First-principles data

Calculations on LiF2H [R-3m] (+4.5% biaxial strain in the (11-20) plane) with DFT (PBEsol) yield a strain energy of 14.51 meV atom⁻¹ and a mean biaxial stress (tension positive) of 5.723 GPa.
With r2SCAN meta-GGA, we obtain for Hf5IrIn4 [P4/mmm] a mass density of 12.53 g/cm3, a mean nearest-neighbour distance of 2.995 Å, a cell length a of 3.072 Å, a cell length c of 21.68 Å and a mean first-shell distance at the Hf site of 3.053 Å.
Calculations on Na₂BaSiSe₄ [I4̄2m, no. 121] with SG4 yield a ΔH_f of -1.13 eV atom⁻¹.
Calculations on SrRu₂Ge₂ [I4/mmm, no. 139] with r2SCAN meta-GGA yield a cell length a of 4.319 Å, a cell length c of 10.33 Å, a mass density of 7.497 g/cm3 and a mean nearest-neighbour distance of 2.616 Å.